r²SCAN run on anti-Ruddlesden–Popper Ca4As2O (I4/mmm) finished: lowest optical phonon at the zone centre (negative if imaginary) = 107.3 cm⁻¹, mean electronic relative permittivity = 6.919, long-wavelength refractive index (mean over directions) = 2.631
r²SCAN run on Ga2Al2BP5 (R3m), ε = -4.5% along [11-20], all other strain components zero finished: theoretical smallest direct gap = 0.903 eV